Calculated properties

B2 TbSb by r2SCAN, from the optical spectrum -> Drude plasma frequency 3.84 eV
Ba8Rh2H (C2/m, no. 12), (001) facet by r2SCAN+rVV10 -> surface energy σ 0.32 J m-2